First-principles data

Compound  Space group  Method  Remark  E$_{form}$ [eV per atom]
La$_3$SO$_3$  R$\bar{3}$, #148  HSE06  -  -3.25
Sr$_2$SiF$_8$  C2/m, #12  PBEsol  -  -3.63
Mo$_2$NbSe$_6$  Cm, #8  HSE06+D3(BJ)  doubtful: it includes the strain energy of another functional's geometry  -0.80
GaIn$_4$As$_4$Sb  I$\bar{4}$m2, #119  r²SCAN  -  -0.33
CuScSrTe$_3$  Cmcm, #63  WC  doubtful: it includes the strain energy of another functional's geometry  -1.14
FeMoTi$_2$  P4/mmm, #123  optPBE-vdW  doubtful: it includes the strain energy of another functional's geometry  -0.22
ThK$_4$O$_4$  C2/m, #12  r²SCAN  -  -2.24
Cs4HgP2  R-3m  r²SCAN  -  -0.50
Rh$_2$Mg$_2$Si  P4/mbm, #127  LDA  doubtful: it includes the strain energy of another functional's geometry  -0.65
CaRbCl$_3$  P4/mbm, #127  WC  -  -2.47
AuNi$_2$Pt$_3$  P4/mmm, #123  LDA  doubtful: it includes the strain energy of another functional's geometry  0.00
PtMoHf$_2$Si$_2$  Pmc2$_1$, #26  PBEsol  -  -0.86
BiCaO$_3$  P2$_1$/c, #14  r2SCAN+D3(BJ)  -  -2.06
BeGeAs2  I-42d  MS2  doubtful: it includes the strain energy of another functional's geometry  -0.25
AlZnTi$_3$  Cmcm, #63  vdW-DF-cx  doubtful: it includes the strain energy of another functional's geometry  -0.26
Al$_3$GaMg$_2$O$_8$  R3m, #160  HSE06  -  -2.92
Pd$_2$S$_3$  Pmmn, #59  MS-B86bl  doubtful: it includes the strain energy of another functional's geometry  -0.23
Ga$_3$AuLa$_3$Ge$_2$  P$\bar{6}$2m, #189  HSE06  doubtful: it includes the strain energy of another functional's geometry  -0.77
Rh$_4$TiHf$_5$  P4/mmm, #123  PBEsol  -  -0.68
Sn$_2$HgCdNa$_4$Se$_8$  P$\bar{4}$2m, #111  PET-OMAD-S (machine-learned potential)  -  -0.66
Mn$_4$WNb  P$\bar{3}$m1, #164  r²SCAN  doubtful: it includes the strain energy of another functional's geometry  0.19
PtSnHfSe$_6$  R3, #146  rVV10  -  -0.58
Al$_2$Ga$_3$N$_2$As$_3$  R3m, #160  HSE06  doubtful: it includes the strain energy of another functional's geometry  -0.27
NbAlO$_4$  C2/c, #15  MACE-MPA-0 (machine-learned potential)  -  -2.84